compound	case	method	remark	result
amorphous phase of In-Ga-Zn-O with 5:1:6 cation stoichiometry	O atom (bonded to 1 In, 1 Ga and 2 Zn; 2.79 Å from the defect) at an O vacancy holding one H (charge -1; as H on metal; the missing O was bonded to 1 In and 3 Zn; nearest metals Zn at 1.6 Å, Zn at 1.8 Å, In at 2.0 Å, Zn at 2.2 Å and Zn at 3.1 Å)	HSE06 on r²SCAN geometries	such values missed their lab check; a learned potential made the glass; it may ionize in a larger cell; metals trap two of the electrons, and in HSE06 such forms are almost never as stable as charge +1	¹⁷O quadrupolar coupling constant C_Q 2.35 MHz
InGaZnO4 in the amorphous state	O atom (bonded to 2 Ga and 2 Zn; 2.43 Å from the defect) at interstitial H (charge -1; as H on metal; nearest metals Zn at 1.7 Å, Ga at 1.8 Å, Zn at 2.7 Å, Ga at 2.9 Å and Zn at 3.0 Å)	LAK on r²SCAN geometries	such values missed their lab check; a learned potential made the glass; usually not the lowest form at this charge	¹⁷O quadrupolar coupling constant C_Q -3.43 MHz
amorphous In-Ga oxide (In:Ga = 1:1)	O atom (bonded to 3 In and 1 Ga; 3.72 Å from the defect) at interstitial H (charge -1; as H on metal; nearest metals Ga at 1.7 Å, In at 2.0 Å, Ga at 3.3 Å, In at 3.3 Å and In at 3.4 Å)	r2SCAN meta-GGA	such values missed their lab check; a learned potential made the glass; usually not the lowest form at this charge	¹⁷O quadrupolar coupling constant C_Q -1.37 MHz; EFG tensor asymmetry 0.87
amorphous indium zinc oxide with an atomic In:Zn ratio of 5:1	O atom (bonded to 4 In; 3.11 Å from the defect) at an O vacancy holding one H (charge +1; as H on metal; the missing O was bonded to 4 In; nearest metals In at 2.0 Å, In at 2.2 Å, In at 2.8 Å, In at 3.0 Å and In at 3.6 Å)	r2SCAN meta-GGA	such values missed their lab check; a learned potential made the glass	¹⁷O quadrupolar coupling constant C_Q 2.35 MHz; EFG tensor asymmetry 0.75
amorphous phase of In-Ga-Zn-O with 4:2:3 cation stoichiometry	O atom (bonded to 2 In and 2 Ga; 3.20 Å from the defect) at an O vacancy holding one H (charge -1; as H on metal; the missing O was bonded to 1 In, 1 Ga and 2 Zn; nearest metals In at 1.4 Å, In at 2.1 Å, In at 2.1 Å, Zn at 3.0 Å and Ga at 3.4 Å)	r2SCAN meta-GGA	such values missed their lab check; a learned potential made the glass; metals trap two of the electrons, and in HSE06 such forms are almost never as stable as charge +1	¹⁷O quadrupolar coupling constant C_Q 2.32 MHz; EFG tensor asymmetry 0.46
amorphous phase of In-Ga-Zn-O with 10:1:1 cation stoichiometry	O atom (bonded to 4 In; 2.80 Å from the defect) at an O vacancy (charge 0; the missing O was bonded to 3 In; nearest metals In at 1.5 Å, In at 1.9 Å, In at 2.6 Å, In at 3.0 Å and In at 3.5 Å)	LAK on r²SCAN geometries	such values missed their lab check; a learned potential made the glass	¹⁷O quadrupolar coupling constant C_Q 1.31 MHz
amorphous In-Ga-Zn oxide (In:Ga:Zn = 3:1:2)	O atom (bonded to 2 In and 1 Ga; 1.69 Å from the defect) at interstitial H (charge -1; as a hydroxyl; nearest metals Zn at 2.3 Å, Ga at 2.4 Å, Zn at 2.7 Å, In at 2.8 Å and Ga at 2.8 Å)	LAK on r²SCAN geometries	such values missed their lab check; a learned potential made the glass; it may ionize in a larger cell; metals trap two of the electrons, and in HSE06 such forms are almost never as stable as charge +1; includes a lasting rearrangement of the glass	¹⁷O quadrupolar coupling constant C_Q 4.02 MHz
amorphous phase of In-Ga-Zn-O with 1:1:2 cation stoichiometry	O atom (bonded to 1 In, 1 Ga and 2 Zn; 3.58 Å from the defect) at interstitial H (charge -1; as H on metal; nearest metals Ga at 1.7 Å, In at 1.9 Å, Zn at 2.7 Å, In at 3.1 Å and Zn at 3.2 Å)	r2SCAN meta-GGA	such values missed their lab check; a learned potential made the glass; usually not the lowest form at this charge	¹⁷O quadrupolar coupling constant C_Q 2.66 MHz; EFG tensor asymmetry 0.41
amorphous phase of In-Ga-Zn-O with 1:2:1 cation stoichiometry	O atom (bonded to 1 In and 3 Zn; 3.04 Å from the defect) at an O vacancy holding one H (charge -1; as H on metal; the missing O was bonded to 1 In, 2 Ga and 1 Zn; nearest metals Ga at 1.6 Å, In at 1.8 Å, Ga at 2.1 Å, Zn at 2.6 Å and Zn at 3.6 Å)	r2SCAN meta-GGA	such values missed their lab check; a learned potential made the glass; metals trap two of the electrons, and in HSE06 such forms are almost never as stable as charge +1; the sign means little, as η is near 1	¹⁷O quadrupolar coupling constant C_Q 1.86 MHz; EFG tensor asymmetry 0.97
amorphous phase of In-Ga-Zn-O with 2:3:1 cation stoichiometry	O atom (bonded to 2 In and 1 Ga at 1.86 to 2.20 Å), quenched, defect-free, sample ID 1	HSE06 on r²SCAN geometries	such values missed their lab check; a learned potential made the glass; the sign means little, as η is near 1	¹⁷O quadrupolar coupling constant C_Q 4.57 MHz
amorphous In-Ga-Zn oxide (In:Ga:Zn = 2:2:1)	O atom (bonded to 1 In, 1 Ga and 1 Zn; 2.99 Å from the defect) at interstitial H (charge -1; as a hydroxyl; nearest metals Ga at 2.3 Å, In at 2.5 Å, In at 2.7 Å, In at 2.9 Å and Zn at 3.2 Å)	r2SCAN meta-GGA	such values missed their lab check; a learned potential made the glass; metals trap two of the electrons, and in HSE06 such forms are almost never as stable as charge +1	¹⁷O quadrupolar coupling constant C_Q 3.96 MHz; EFG tensor asymmetry 0.49
amorphous phase of In-Ga-Zn-O with 2:1:2 cation stoichiometry	O atom (bonded to 2 In and 1 Ga; 2.06 Å from the defect) at an O vacancy (charge +2; the missing O was bonded to 1 Ga and 3 Zn; nearest metals Ga at 1.8 Å, Zn at 2.0 Å, Zn at 2.2 Å, Zn at 2.7 Å and In at 3.6 Å)	LAK on r²SCAN geometries	such values missed their lab check; a learned potential made the glass	¹⁷O quadrupolar coupling constant C_Q 4.43 MHz
amorphous phase of In-Ga-Zn-O with 1:3:2 cation stoichiometry	O atom (bonded to 2 Ga and 1 Zn; 2.43 Å from the defect) at an O vacancy (charge +2; the missing O was bonded to 2 In, 1 Ga and 1 Zn; nearest metals Ga at 2.1 Å, In at 2.3 Å, Zn at 2.5 Å, In at 2.7 Å and Ga at 3.6 Å)	HSE06 on r²SCAN geometries	such values missed their lab check; a learned potential made the glass; includes a lasting rearrangement of the glass	¹⁷O quadrupolar coupling constant C_Q 5.16 MHz